{"compound": "alpha-Zn2V2O7", "method": "HSE06", "calculated energy gap [eV]": 4.27}
{"compound": "KSrN4", "space_group": "I41/amd", "system": "start: r²SCAN", "method": "G0W0@r2SCAN", "Fermi-level renormalisation factor Z from single-shot GW on r²SCAN": 0.517, "quasiparticle band narrowing at the Fermi energy (G₀W₀ on top of r²SCAN) [%]": 13, "occupied quasiparticle bandwidth from one-shot GW on r2SCAN [eV]": 1.74}
{"compound": "IrAl2Si2", "space_group": "#12", "method": "PBEsol", "density [g/cm³]": 6.51, "signed distance to the hull of all other phases (positive above) [meV atom⁻¹]": 60, "N(EF) [per eV per atom]": 0.16}
{"compound": "Bi2(SeO3)3", "space_group": "#14", "method": "r²SCAN", "E_form [eV per atom]": -1.05, "experiment": "Bi2(SeO3)3 (phase not stated): formation enthalpy -1404.6 kJ/mol (polycrystal, 298.15 K, solution calorimetry)"}
{"compound": "W3Al2Si4", "space_group": "#5", "method": "r²SCAN", "shear modulus of elasticity [GPa]": 155, "Young's modulus E [GPa]": 376}
{"compound": "CuMnVO4", "space_group": "#63", "system": "start: r²SCAN", "method": "spin-polarised G0W0@r2SCAN", "lowest empty d level relative to the conduction band minimum (G0W0 on top of r²SCAN) [eV]": 0.00}
{"compound": "NaInSn2", "space_group": "P212121", "method": "r2SCAN's bands fitted to HSE06's (with spin-orbit coupling)", "HSE06+SOC band gap of the bands used [eV]": 0.45}
{"compound": "Sr2MgWO6", "space_group": "I4/m", "system": "gap: G0W0, wavelength: 365, thickness: 500", "method": "an independent-particle absorption spectrum (r2SCAN, shifted to G0W0's gap)", "calculated absorption onset relative to the band gap [eV]": 0.21, "refractive index n (λ = 365 nm)": 2.13, "refractive-index anisotropy at 365 nm": 0.007}
{"compound": "NaZn2GaTe4", "space_group": "I-4", "method": "r²SCAN", "volume per atom [Å³/atom]": 31.2}
{"compound": "Zn2GeS4", "space_group": "#121", "system": "bands: hse06, direction: fastest, kelvin: 300, field: 100, length: 50", "method": "ensemble Monte Carlo (on r2SCAN's valleys corrected by HSE06)", "mean electron velocity over the first 50 nm of travel (E = 100 kV/cm) [10⁷ cm/s]": 1.18, "electron mobility parallel to the electric field (Monte Carlo) [cm²/(V s)]": 250}
{"compound": "Nb4GaGeC2", "space_group": "P-6m2", "method": "r²SCAN", "shear modulus of elasticity [GPa]": 99, "Young's modulus E [GPa]": 254}
{"compound": "La2O2Te", "space_group": "I4/mmm", "system": "(103) surface", "method": "r²SCAN", "ionization energy [eV]": 3.63}